DFT (r2SCAN) predicts that Mg on Ga's site next to a vacancy of Ga in beta-Ga2O3 (space group C2/m) (in the lowest form on its migration path) (remark: the pair may not be bound; a rival form or path lies close; an unsure charge correction; not checked against measurements) has a relaxation volume in charge state -4 with the Fermi level at the valence band maximum of 7.9 Å³ and a relaxation volume of the defect with charge -4, electron chemical potential at the CBM of -20.9 Å³. HSE06 (partly with r²SCAN force constants) + T-matrix and Boltzmann transport gives a Co(Al) center in sapphire (aluminum(III) oxide) (neutral charge state, isotropic average) (remark: the same calculation in r2SCAN missed its lab check) a defect concentration for a 10% reduction in lattice thermal conductivity at 300 K of 1.8e+20 cm^-3. scalar-relativistic r²SCAN predicts that an isolated pair of neutral Cs atoms (lowest electronic state found, the interaction energy over the bare nuclei's repulsion) (remark: not checked against measurements) has a φ(r = 0.8 Å) of 0.0152, a φ(r = 0.9 Å) of 0.0111, a φ(r = 1 Å) of 0.00830, a φ(r = 1.1 Å) of 0.00636, a φ(r = 1.2 Å) of 0.00498 and a φ(r = 1.3 Å) of 0.00395. r²SCAN+rVV10 predicts that HfO2 in the tetragonal P42/nmc phase with 6.25% titanium substitution on the cation sublattice (in-plane lattice fixed to the polar phase's (111) plane at +3% biaxial strain, most stable orientation of this phase, one Hf30Ti2O64 special quasirandom structure) (remark: the tetragonal cell is distorted, and is tetragonal only on average) has a mean Born effective charge on Ti atoms of 5.16 e, a mean Born effective charge on Hf atoms of 5.22 e and a mean Born effective charge on O atoms of -2.61 e.